DFT results

B1 Fe4 Gd1 (P6/mmm), (10-12) facet / r2SCAN / electron work function: 4.0 eV
HfTe5 (hafnium pentatelluride) (Cmcm), (010) facet / r2SCAN+D4 / electron work function: 4.5 eV
Bi1 In1 O2 (P63/mmc), (21-30) facet / r2SCAN / electron work function: 3.8 eV
Mn2Co (Cmcm), (010) surface / r2SCAN / electron work function: 4.4 eV
Hg2 La1 Te1 (Cmcm), (010) facet / r2SCAN+rVV10 / electron work function: 3.2 eV
Ta2V2C3 (C2/m), (201) surface / r2SCAN / electron work function: 3.8 eV
orthorhombic triiron boride, (001) facet / r2SCAN / electron work function: 4.4 eV
As2 O1 Sr1 Ti2 (P4/mmm), (001) facet / PBEsol / electron work function: 2.0 eV